Simulation summary

Compound; Case; Functional; Remark; Binding energy per atom against isolated adatoms (positive if bound) [eV]; Energy per atom relative to the bulk metal [eV]; Binding energy per atom against free atoms (positive if bound) [eV]; Energy to split into adsorbed clusters of 2 and 2 atoms [eV]
a 4-atom Rh cluster on TiN(111), with a full layer of NH in the places of the next N; lowest form found, unreacted with the surface; DFT-PBEsol; "the same calculation in r2SCAN+rVV10 missed its lab check; rests on an intact structure that is metastable against reacting with the surface; an idealized termination"; 0.29; 2.75; 3.93; 1.56